When the aqueous equilibrium [Ce(H2O)8]³⁺ + C4H5NO4²⁻ ⇌ [Ce(C4H5NO4)(H2O)6]⁺ + 2 H2O (ligand, in any protonation state: iminodiacetate) is calculated with PBE0-D3(BJ)/SMD//B3LYP-D4 with 12 explicit outer waters (remark: the same calculation in ωB97M-V/SMD missed its lab check; the method's mean absolute error on like measurements is 3.3 log units; a structure keeps a stray imaginary mode), the log10 of the binding constant at 25 °C is 8.6.
When the aqueous-phase ligand substitution step [Pb(C3H4N2)(H2O)3]²⁺ + C3H4N2 ⇄ [Pb(C3H4N2)2(H2O)2]²⁺ + H2O (ligand, in any protonation state: imidazole) is calculated with ωB97M-V/SMD//B3LYP-D4 with 12 explicit outer waters (remark: this method missed its lab check; the method's mean absolute error on like measurements is 2.5 log units), the log10 of the binding constant at 25 °C is 0.5 and the standard Gibbs energy of reaction at 25 °C is -2.6 kJ/mol.
We ran r2SCAN-D4/SMD//B3LYP-D4 with 12 explicit outer waters on the aqueous complexation reaction [Mn(H2O)6]³⁺ + C2H4NO2⁻ = [Mn(C2H5NO2)(OH)(H2O)4]²⁺ + H2O (ligand, in any protonation state: glycinate) (remark: the same calculation in ωB97M-V/SMD missed its lab check; the method's mean absolute error on like measurements is 2.9 log units) and found that its log10 of the binding constant at 25 °C is 12.8.
We ran LC-ωPBE-D3(BJ)/SMD//B3LYP-D4 with no outer waters on the aqueous equilibrium [In(H3SiO4)(H2O)5]²⁺ + H3SiO4⁻ ⇌ [In(H3SiO4)2(H2O)5]⁺ (ligand, in any protonation state: silicate) (remark: the same calculation in ωB97M-V/SMD missed its lab check; the method's mean absolute error on like measurements is 10.4 log units) and found that its log10 of the binding constant at 25 °C is 9.7.